{"compound": "ordered Ge0.5Si0.5O2", "space_group": "P21/c", "method": "PBE0@PBE", "computed Eg^dir [eV]": 5.594}
{"compound": "ordered CdSe0.75S0.25", "space_group": "Pm-3m", "method": "DFT (PBE)", "Debye characteristic temperature from elastic data [K]": 248.4}
{"compound": "(11-20) Sb2SiZn surface", "space_group": "R3m", "system": "thickness t = 6.4 Å", "method": "PET-OMat-S (machine-learned potential)", "surface energy γ [J m-2]": 0.34}
{"compound": "CdHg2SeTe2", "space_group": "P3m1", "system": "neutral Te-on-Se antisite, 24-atom cell", "method": "DFT (r2SCAN)", "computed energy gap between occupied and unoccupied states [eV]": 0.000}
{"compound": "rhombohedral lanthanum iron oxide", "system": "v_La (q = 0) defect, 30-atom host supercell, chemical potentials taken from the elemental phases", "method": "DFT (PBE)", "defect formation enthalpy ΔHf [eV]": 8.57}
{"compound": "(10-10) C14 HfOs2 surface", "system": "thickness t = 13.5 Å", "method": "PET-OMat-S (machine-learned potential)", "surface energy γ [J m-2]": 2.60}
{"compound": "ZnTe", "space_group": "F-43m", "method": "HSE06@PBE", "computed VBM–CBM gap [eV]": 1.90, "experimental value": "band gap 2.25 eV (cubic, 300 K)"}
{"compound": "Pt3S4Se2", "system": "2D sheet", "method": "DFT (PBE)", "ionization potential (IP) [eV]": 6.07}
{"compound": "Hf3S4Se2", "system": "Se_S (q = 0) defect (site 2 of 4) in a sheet, cell size N_atoms = 27", "method": "MS2", "ionization potential (IP) [eV]": 6.14}
{"compound": "ordered Sr0.5Ba0.5H2", "space_group": "P4/mmm", "system": "Sr_Ba (q = 0) defect, 24-atom host supercell, chemical potentials taken from the elemental phases", "method": "DFT (PBEsol)", "remark": "doubtful: it includes the strain energy of another functional's geometry", "defect formation enthalpy ΔHf [eV]": -0.08}
{"compound": "(010) Sb2SeTe2 surface", "space_group": "Cm", "system": "thickness t = 4.2 Å", "method": "PET-MAD-S 1.6+D3(BJ) (machine-learned potential)", "surface energy γ [J m-2]": 0.26}
{"compound": "VTaC2", "system": "(11-20) film, about 9 Å thick ({110} on the underlying cubic axes)", "method": "DFT (r2SCAN)", "computed VBM–CBM gap [eV]": 0.00}
{"compound": "ordered Ge0.8Si0.2", "space_group": "P-1", "system": "v_Ge (q = 0) defect (site 1 of 4), cell size N_atoms = 30", "method": "DFT (PBE)", "computed energy gap between occupied and unoccupied states [eV]": 0.000}
{"compound": "(11-20) CaSSrTe surface", "space_group": "R3m", "system": "thickness t = 8.8 Å", "method": "DFT (PBE)", "computed Eg^dir [eV]": 2.015}
{"compound": "Bi2Mo3Zr3", "space_group": "R32", "system": "v_Bi (q = 0) defect, 32-atom host supercell, chemical potentials taken from the elemental phases", "method": "DFT (PBE)", "defect formation enthalpy ΔHf [eV]": 2.90}
{"compound": "ordered InAs0.4Sb0.6", "space_group": "I-4m2", "method": "DFT (PBE)", "bulk elastic modulus [GPa]": 41}
{"compound": "θ-TaN", "space_group": "P-6m2", "system": "(11-20) surface, 7.3 Å film", "method": "DFT (PBEsol)", "computed VBM–CBM gap [eV]": 0.00, "experimental value": "bulk TaN (ε, hexagonal B35): band gap 0 eV (a metal, no gap)"}
{"compound": "elemental ruthenium", "space_group": "Fm-3m", "method": "DFT (PBEsol)", "N(E) within ~0.4 eV of EF [states/eV per atom]": 1.061}
{"compound": "(10-10) Al2N3Y surface", "space_group": "P-3m1", "system": "thickness t = 5.4 Å", "method": "DFT (r2SCAN)", "workfunction [eV]": 4.38}
{"compound": "Hf2TiCN2", "space_group": "Imm2", "system": "(010) surface, 4.5 Å film", "method": "DFT (PBE)", "surface energy γ [J m-2]": 1.58}
{"compound": "alpha-cristobalite GeO2", "space_group": "P41212", "system": "(001) surface, 9.1 Å film", "method": "PW91", "remark": "doubtful: it includes the strain energy of another functional's geometry", "surface energy γ [J m-2]": 1.39}
{"compound": "CoGdNi4", "space_group": "Cmmm", "method": "PET-OMat-S (machine-learned potential)", "bulk elastic modulus [GPa]": 140}
{"compound": "ordered HfSe1.25S0.75", "system": "2D sheet", "method": "DFT (PBE)", "remark": "doubtful: the cell and its end members may not have kept one structure", "ΔE_mix vs. isostructural 2D HfS2 and 2D HfSe2 [meV atom⁻¹]": 1.029}
{"compound": "ScCu2InO4", "space_group": "P-3m1", "system": "Zn substituting for In, under -1% of biaxial strain in the (0001) plane, 1 in 4", "method": "SevenNet-0+D3(BJ) (machine-learned potential)", "substitution energy [eV]": 0.75}